compound, space group, method, remark, magnetic moment per atom [μB per atom]
Ni-Ag compound Ni3Ag, #12, HSEsol, -, 0.6
Sr2FeTaO6, Fm-3m, SCAN, not the ground state, 0.5